| Crystal | Symmetry | System | Functional | Remark | Result |
|---|---|---|---|---|---|
| AuAl | P21/m | - | LAK | not checked against measurements | resistivity–mean free path product ρλ, xx component along a, constant-λ approximation 19.2 ×10⁻¹⁶ Ω m²; ρ·λ figure of merit along b (yy, constant mean free path) 15.2 ×10⁻¹⁶ Ω m²; (ρλ)_zz, constant mean free path 9.89 ×10⁻¹⁶ Ω m²; ρλ product (constant mean free path), xz 0.987 ×10⁻¹⁶ Ω m²; ρλ averaged over directions at constant λ 13.6 ×10⁻¹⁶ Ω m² |
| Mo(110) surface with a 1/2 ML (2×1) oxygen overlayer in threefold sites | - | surface O atom (bonded to 3 Mo, and to Al of the adsorbate; 0.2 Å above the adsorbate-free surface's top heavy atom; one of 2 alike) beside reacted AlMe2(OiPr) (split into C4H10AlO (on Mo and O) and CH3 (on Mo)), adsorption density 0.89 nm⁻² | r2SCAN+rVV10 | other products may be lower | d_min(O–Mo) 2.06 Å; largest bonded O–Mo distance 2.37 Å; bond length between surface O and adsorbate Al 1.81 Å |
| Si | - | V_{Si}-In_{Si}, charge 0, spin 1/2, about C2h symmetry, nucleus: Si with 4 Si at 2.36 to 2.38 Å, 3.93 Å from the atom with the most spin, mean of 2 alike | PBEsol on HSE06 geometries | sensitive to the k-mesh; the isotropic part lacks core polarization | Si-29 contact hyperfine constant -9.88 MHz; anisotropic HF interaction constant b for ²⁹Si (defined by A∥ = a + 2b) -1.53 MHz |
| freestanding (111)-oriented HfO2 thin film 5 cation layers thick, cut from the ferroelectric orthorhombic Pca2_1 phase | - | polarization along c, H2O adsorbed on both sides, 5 per side per 45 Å² surface cell | r2SCAN on r2SCAN+rVV10 geometries | not checked against measurements; some molecules are loosely bound and turn easily; sensitive to the arrangement of H | difference in vacuum energy level, positively poled face minus negatively poled face -3.21 eV |
| two-atom system of uncharged He and Rh in free space | - | lowest-energy electronic solution found, head-on encounter, energy as E_CM | scalar-relativistic LDA | not checked against measurements | distance of closest approach at 1000 eV 0.2697 Å; distance of closest approach at 3000 eV 0.1519 Å |
| Al(CH3CH(CH2)CH3)I2(ad) dissociation to Al(CH3CH(CH2)CH3)I(ad) + I(ad) over Al3Ta(110) (Al termination) | - | - | r2SCAN+rVV10//rev-vdW-DF2 | the same calculation in rev-vdW-DF2 missed its lab check | forward activation barrier from the adsorbed reactant 0.33 eV; TS energy vs. gas-phase reactant -2.09 eV |
| amorphous SiO2 surface bearing 4.1 OH groups per nm² | - | reaction O-H* + (O)2GaEt* → (O)3Ga* + C2H6 (later ligand exchange; following O-H* + GaEt3 → O-GaEt2* + C2H6 and then O-H* + O-GaEt2* → (O)2GaEt* + C2H6; the grafted Ga is bonded to two O of the surface), surface cell area 1.45 nm² | RPBE//r2SCAN+rVV10 | not checked against measurements; may be largely strain; one patch of a glass that a learned potential made | reaction energy with products at infinite separation 0.71 eV; surface reaction energy excluding product desorption 0.74 eV; energy needed to release the adsorbed product into the gas phase -0.02 eV |
| Ti5Si3 | P63/mcm, #193 | Ru diffusion via vacancies, occupying the Ti lattice site, associated with a missing Ti atom | PBEsol on r2SCAN geometries | not checked against measurements | solute–vacancy binding energy (positive = attractive) 0.13 eV |
| tetragonal (P42/nmc) ZrO2 with Sc on 18.8% of the cation sites and compensating vacancies on 4.69% of the O sites | - | stress-free, one quasi-random Zr26Sc6O61 cell | r2SCAN+rVV10 | - | ⟨Z*⟩ of Sc 3.93 e; ⟨Z*⟩ of Zr 5.35 e; ⟨Z*⟩ of O -2.67 e |
| Al3Lu | Pm-3m, #221 | Al_{i} | r²SCAN | not checked against measurements | effective formation energy at 300 °C and exact stoichiometry 2.02 eV |
| a-In-Ga-O (cation ratio In:Ga = 1:1) | - | O atom (bonded to 1 In and 2 Ga; 3.35 Å from the defect) at an O vacancy holding two H (charge +2; as one H on metal and a hydroxyl; the missing O was bonded to 2 In and 1 Ga; nearest metals Ga at 1.9 Å, In at 2.3 Å, In at 2.3 Å, Ga at 3.6 Å and In at 3.7 Å) | HSE06 on r2SCAN geometries | such values missed their lab check; a learned potential made the glass | NQCC C_Q for ¹⁷O 4.76 MHz |
| gas-phase dissociative ionization e⁻ + Te(iPr)F → TeF⁺ + iPr + 2 e⁻ | - | - | B2GP-PLYP-D3(BJ)//ωB97X-D3(BJ) | not checked against measurements | reaction threshold energy from thermochemistry at 0 K 11.25 eV |
| SiC | F-43m, #216 | 1/2[1-10](111) slip, on the shuffle plane, hole density n_h = 2×10²⁰ /cm³ (free carriers) | r²SCAN | - | magnitude of the slip displacement vector 3.080 Å |
| gaseous GeMe3(OCH2CF3) | - | name: trimethyl(2,2,2-trifluoroethoxy)germane | PBE0-D3(BJ)//ωB97X-D3(BJ) | not checked against measurements; the ion is at best metastable; a dipole-bound anion wouldn't show in this basis | electron affinity (adiabatic) -0.67 eV |
| polar orthorhombic (Pca21) ZrO2 with Lu on 6.25% of the cation sites and compensating vacancies on 1.56% of the O sites | - | (001) film at -2% biaxial strain, one quasi-random Zr30Lu2O63 cell | r2SCAN+rVV10 | - | effective number of nearest neighbors of Lu 6.4; mean bond distance of Lu to its bonded neighbours 2.201 Å; effective number of nearest neighbors of Zr 6.7; mean bond distance of Zr to its bonded neighbours 2.128 Å; effective number of nearest neighbors of O 3.4; mean bond distance of O to its bonded neighbours 2.130 Å |
| adsorbate-free W(100) | - | one impact of a neutral 8 eV He atom, incident along the normal, on a line that passes 0.19 Å from W 1.5 Å below the top and 0.21 Å from W 4.7 Å below the top, slab at 0 K, depths below the host's highest atom, negative above it | r2SCAN molecular dynamics | one trajectory, not a mean | kinetic energy carried by the projectile 22.7 fs into the trajectory 2.43 eV; kinetic energy carried by the projectile 27.7 fs into the trajectory 4.64 eV; kinetic energy carried by the projectile 31.8 fs into the trajectory 5.90 eV; kinetic energy carried by the projectile 35.5 fs into the trajectory 6.86 eV; kinetic energy carried by the projectile 42.5 fs into the trajectory 7.31 eV; kinetic energy carried by the projectile 46 fs into the trajectory 7.35 eV |
| CoAl | Pm-3m, #221 | bound S–vacancy pair, with the vacancy on the Al site,, S coordinated by 8 Co and 6 Al | PBEsol on rescaled r2SCAN geometries | not checked against measurements; run without spin, though r2SCAN would give the crystal moments; the small cell strains the interstitial, raising its energy | vacancy trapping energy of interstitial sulfur neglecting zero-point energy (positive when trapping is favorable) 5.90 eV; zero-point-corrected vacancy binding energy E_bind of interstitial S (ZPE from r2SCAN, positive when binding is favorable) 5.95 eV |
| 180° domain wall on the (010) plane of Pca2_1 Hf0.889La0.056Ta0.056O2 | - | tetragonal distortion of equal sign in both domains, polar layers at the same height, 1 random configuration, cell size 216 sites | LDA on r2SCAN+rVV10 geometries | not checked against measurements | mean barrier for the wall to move one step, held flat (with oxygen staying in its cation tetrahedron) 85 mJ/m² |
| two-atom system of uncharged Cu and Rb in free space | - | lowest-energy electronic solution found | scalar-relativistic r2SCAN | - | energy gap between the two lowest electronic configurations found at 0.45 Å 0.06 eV; energy gap between the two lowest electronic configurations found at 0.5 Å 0.70 eV; energy gap between the two lowest electronic configurations found at 0.6 Å 0.05 eV; energy gap between the two lowest electronic configurations found at 0.7 Å 0.91 eV |
| NH2/NH-terminated amorphous Si3N4 (4.3 NH2/nm², 4.3 NH/nm²) | - | MoO2Cl2 adsorbed on a full inhibitor layer of pinacolborane (bound by HBpin + H* → BC6H12O2* + H2; 1.7 per nm²), lateral cell area 1.16 nm², under 10 Pa of gas | transition-state theory on HSE06-D3(BJ)//r2SCAN+rVV10 | not checked against measurements; one patch of a glass that a learned potential made; the slab has a lower form; with estimated vibrations | log10 of the equilibrium site occupancy (fraction of sites) by the intact molecule at 400 °C, neglecting reactions -6.2 |
| gaseous titanium tetrafluoride (TiF4) | - | Ti atom (bonded to 4 F), gas phase, single molecule | r2SCAN on r2SCAN+rVV10 geometries | - | atoms-in-molecules (AIM) charge on Ti in the ground state 2.39 e; Bader charge of Ti with the core hole (hole charge included) 2.29 e |
| ML MoS2/ML Ga2S3 vdW heterostructure (Ga2S3 in the polar α-In2Se3 phase) | - | MoS2 (2×2) rotated 30° on the six-coordinate face of the polar monolayer (√3×√3), the latter strained to match and polarized away from the interface | rev-vdW-DF2 with spin-orbit coupling | not checked against measurements | valence band maximum relative to the vacuum above (at K in the supercell's folded zone) -6.095 eV; layer-resolved VBM weight (layer 1, numbered bottom to top) 0.00 %; layer-resolved VBM weight (layer 2, numbered bottom to top) 100 %; E_CBM at the supercell Γ point with the upper vacuum level set to zero -5.402 eV; layer-projected weight of the conduction band minimum (CBM) on layer 1 from the bottom 94 %; layer-projected weight of the conduction band minimum (CBM) on layer 2 from the bottom 6 % |
| reaction of SiH3N(CH3)2 with HCOOH to form SiH3OCHO and HN(CH3)2 in the gas phase | - | - | CCSD(T)//ωB97X-D3(BJ) | - | 298 K reaction enthalpy -34.0 kJ mol⁻¹ |
| formation of Nb((CH3)3CNH)(N(CH3)2)3(OH) from Nb((CH3)3CN)(N(CH3)2)3 and H2O in the gas phase | - | - | transition-state theory with Eckart tunneling on ωB97M-V//ωB97X-D3(BJ) | not checked against measurements; may be far slower at low pressure | log10 of the reaction efficiency k/k_coll at 100 °C in the high-pressure limit -8.2; log10 of the reaction efficiency k/k_coll at 200 °C in the high-pressure limit -7.5; log10 of the reaction efficiency k/k_coll at 300 °C in the high-pressure limit -6.9; log10 of the reaction efficiency k/k_coll at 400 °C in the high-pressure limit -6.5 |